DFT results

With r²SCAN, we obtain for the (11-1) surface of Fe4Rh3 (C2/m) a specific surface energy of 2.34 J/m².